Computed values

H_i defect in amorphous In-Ga-Zn oxide, cation ratio In:Ga:Zn = 4:2:3 was studied in HSE06 (relaxed in HSE06) (remark: a learned potential made the glass; not checked against measurements; some of its traps are shallow in r2SCAN, and may ionise in a larger cell), where its standard deviation among sites of the energy of the hydroxyl form with two neighbouring trapped electrons minus that of the hydride form in the -1 charge state equals 0.35 eV.

Within LAK on r²SCAN geometries, an O atom (bonded to 2 In and 1 Ga; 3.08 Å from the defect) at an O vacancy holding one H (charge +1; as H on metal; the missing O was bonded to 2 In and 1 Ga; nearest metals In at 1.8 Å, In at 2.0 Å, Ga at 2.8 Å, In at 3.6 Å and Ga at 3.7 Å) in amorphous In-Ga oxide (In:Ga = 1:1) (remark: such values missed their lab check; a learned potential made the glass; includes a lasting rearrangement of the glass) is found to have an electric quadrupole coupling constant C_Q of the O-17 nucleus of 3.83 MHz.

A Cl atom (bonded to B, and to Al of the surface; Cl-B 2.08 Å, Cl-surface Al 2.25 Å) of intact adsorbed BCl3 on F-terminated amorphous Al2O3 (7.2 F nm⁻²) (areal coverage of 0.90 per square nanometer) was studied in HSE06 ΔSCF on r²SCAN+rVV10 geometries (remark: its lab check passed, but had no case like this; one small patch, and a learned potential made the glass; the surface is metastable, as it has a lower form; partly dissociated, with a bond stretched by over 18%; at best metastable, as a reacted form is lower; a bond of the surface opens), where its Cl 2p3/2 core-level binding energy (CLBE, from the surface's pre-adsorption vacuum level, aligned to one measured peak) equals 206.21 eV.

A Si atom occupying a Ga lattice site paired with antisite Zn on the Ga sublattice (SiGa–ZnGa) in monoclinic InGaZnO4 (P2/m) (Ga and Zn arranged in rows, defect of C1 symmetry in the 0 charge state) was studied in RPBE at r²SCAN's lattice, where its average distance between the defect Si atom and 4 neighboring O atoms equals 1.668 angstrom.

F on As's site in zinc-blende InAs (F-43m) (charge +2, F relaxed off the site, no free-carrier scattering, 1e20 defects/cm³) was studied in r²SCAN + T-matrix and Boltzmann transport (remark: this method missed its lab check on dopants that give free carriers; the defect's scattering is probably a little low; the host's gap nearly or wholly closes in this functional; rough, as a distortion around the defect is nearly unstable), where its lattice thermal conductivity κL at 200 K equals 10.4 W/mK, its lattice thermal conductivity κL at 400 K equals 6.36 W/mK and its lattice thermal conductivity κL at 600 K equals 4.66 W/mK.

The removal of one surface atom as ZrF4(g) on fluorinated monoclinic-phase ZrO2(001), 7.5 bridging F per nm², after adsorbing 3.7 HF per nm² (surface area of 1.07 nm² per cell) was studied in HSE06//r²SCAN+rVV10 (remark: not checked against measurements; an upper bound), where its energy required for removal at the least strongly held site found, any ligands being taken from the surface equals 3.97 eV.

Within r²SCAN+rVV10, a free-standing (10-10) film of 5 cation layers cut from wurtzite (P63mc) AlN (bare) (remark: not checked against measurements; rough) is found to have a singlet-to-triplet excitation energy of 4.1 eV.

Pt migration by the vacancy mechanism in hcp Ru (P63/mmc) (path: the lowest for long-range travel within one plane, on Ru's site, paired with a vacancy of Ru) was studied in r2SCAN (remark: a rival form or path lies close; the same calculation in PBEsol missed its lab check), where its volume of migration, defined as +∂Em/∂p equals 2.9 Å³, its slope of migration energy vs. tensile biaxial strain in the (001) plane equals -87 meV/%, its min. dE_m/dε over orientations (uniaxial stress ∥ [100], tensile ε > 0) equals -59 meV/% and its largest (most positive) strain coefficient of the migration energy among orientations, under uniaxial tension along [100] equals 23 meV/%.

Within r²SCAN ΔSCF on r²SCAN+rVV10 geometries, a Br atom (bonded to B; accepting an H bond from O; one of 3 alike) of intact adsorbed BBr3 on α-cristobalite SiO2(101) surface with 4.9 single silanol groups per nm² (areal coverage of 0.61 per square nanometer) (remark: its lab check passed, but had no case like this) is found to have a Br 3d5/2 core-level binding energy (CLBE, from the surface's pre-adsorption vacuum level, aligned to one measured peak) of 75.03 eV.

A free-standing 1.3 nm thick (110) film of cubic Al3Sc (Pm-3m) (9 atomic layers, Al-terminated on both sides, T = 300 K, transport along [001]) was studied in PBEsol on rescaled r²SCAN geometries (remark: not checked against measurements), where its ballistic electrical conductance per unit transverse length equals 10.5 G₀/nm, its ballistic conductance per unit area equals 0.625 ×10¹⁵ S/m², its ballistic conductance per area normalized to the bulk value equals 1.07 and its σ/σ_bulk (same constant τ) equals 0.812.

Within DD-r²SCAN, a Mo atom occupying a Hf lattice site (MoHf) in monoclinic HfO2 (net magnetization 1 μB (q = -3), 0 μB (q = -4), metastable geometry for q = -3) (remark: one charge is never the lowest (negative U); the host also self-traps holes; such values missed their lab check) is found to have a 0 K emission peak width (FWHM) for capture of a VBM hole by the -4 charge state of 0.48 eV.

Within LDA, layered hexagonal GaN alloyed with Zn and Zr (25% and 25% of the cation sublattice, respectively), flat layers imposed (relaxed lattice parameters and positions (zero stress), one Ga24Zn12Zr12N48 SQS, no configurational averaging) (remark: the same calculation in HSE06 missed its lab check) is found to have a calculated Eg (counting any defect levels) of 0.99 eV.

Within PBEsol on HSE06 geometries, a N atom occupying an O lattice site paired with a N atom occupying an O lattice site (NO–NO) in beta-Ga2O3 (C2/m) (charge +1, spin 1/2, on the O site with 3 Ga at a mean 1.87 Å and the O site with 3 Ga at a mean 1.87 Å, about C2h symmetry, nucleus: Ga with 5 O at 1.90 to 2.08 Å and 1 N at 2.30 Å, 2.3 Å from the atom with the most spin, mean of 2 alike) (remark: this charge is never the stable one) is found to have an e²qQ/h for ⁶⁹Ga of 17.1 MHz and a net unpaired spin inside the atomic Voronoi polyhedron of 0.030 electrons.

Within r²SCAN+rVV10, tetragonal (P42/nmc) Hf0.5Zr0.5O2 (clamped to the polar phase's (111) plane at 0% biaxial strain, in its own lowest orientation, one quasi-random Hf16Zr16O64 cell) (remark: this method missed its lab check) is found to have a relative energy with respect to the ferroelectric Pca2_1 film of 54.5 meV per formula unit.

*AlClF → *AlF + *Cl on RuAl(100) (Al-terminated) was studied in harmonic transition-state theory on r²SCAN+rVV10//rev-vdW-DF2 (remark: the same calculation in rev-vdW-DF2 missed its lab check on barriers), where its log10 of the forward rate constant in s⁻¹ at 200 °C equals 7.0, its log10 of the forward rate constant in s⁻¹ at 300 °C equals 8.1, its log10 of the forward rate constant in s⁻¹ at 400 °C equals 8.8 and its log₁₀(k_−1/s⁻¹), reverse step, per site with θ = 1 for each reacting adsorbate, T = 300 °C equals 10.6.

Within HSE06 on r²SCAN geometries, a Ga atom (neighbours O at 1.81, 1.86 and 1.87 Å; nearest metal Ga at 2.69 Å; 1.21 Å from the defect) at an O vacancy (charge +1; the missing O was bonded to 3 Ga; nearest metals Ga at 1.2 Å, Ga at 1.8 Å, Ga at 3.3 Å, Ga at 3.6 Å and Ga at 3.6 Å) in amorphous In-Ga oxide (In:Ga = 1:5) (remark: a learned potential made the glass; this form is never the stable one in HSE06) is found to have a s-like net spin within the atom's PAW radius of 0.062 electrons, a p spin population ρp inside the atom's PAW sphere of 0.061 electrons and a d-projected spin population within the atomic PAW sphere of 0.018 electrons.